Calculations on rhombohedral Hf$_{3}$V$_{2}$N$_{5}$ (space group R$\bar{3}$m) ([0001] axis strained uniaxially by +2%) with DFT (PBE) yield a mean transverse strain of -0.844 %.
With DFT (PBE), we obtain for In2GaAl2Sb5 (space group R3m) (+1% uniaxial strain along [1-100]) a mean transverse strain of -0.259 %.
With DFT (PBEsol), we obtain for HfZrN2F2 (space group P-4m2) (+3% uniaxial strain along [110]) a mean transverse strain of -0.524 %.
Calculations on trigonal CuP$_{2}$BiSe$_{6}$ (space group P$\bar{3}$1c) ([11$\bar{2}$0] axis strained uniaxially by -1.5%) with PBE+D3(BJ) yield a mean transverse strain of 0.554 %.
Calculations on hexagonal V$_{2}$W$_{3}$N$_{5}$ (space group P$\bar{6}$m2) ([0001] axis strained uniaxially by +2.4%) with DFT (PBE) yield a mean transverse strain of -0.505 %.
Calculations on rhombohedral aluminum carbide ([0001] axis strained uniaxially by +3%) with DFT (PBEsol) yield a mean transverse strain of -0.336 %.
With DFT (PBE), we obtain for hexagonal Mn$_{2}$CuCoGe$_{2}$ (space group P$\bar{6}$m2) ([1$\bar{1}$00] axis strained uniaxially by -0.8%) a mean transverse strain of 0.254 %.
With DFT (PBEsol), we obtain for rhombohedral InGaPSb (space group R3m) ([11$\bar{2}$0] axis strained uniaxially by +3%) a mean transverse strain of -0.930 %.
With PBE+D3(BJ), we obtain for InGa3Se4 (space group P3m1) (+0.75% uniaxial strain along [11-20]) a mean transverse strain of -0.190 %.
With DFT (PBEsol), we obtain for Al2B3N5 (space group R3m) (+1.5% uniaxial strain along [0001]) a mean transverse strain of -0.196 %.
With DFT (PBEsol), we obtain for Pb2TeS (space group R-3m) (-1% uniaxial strain along [11-20]) a mean transverse strain of 0.334 %.
Calculations on tetragonal Pb$_{3}$ZrTi$_{2}$O$_{9}$ (space group P4mm) ([110] axis strained uniaxially by +2%) with DFT (PBE) yield a mean transverse strain of -1.695 %.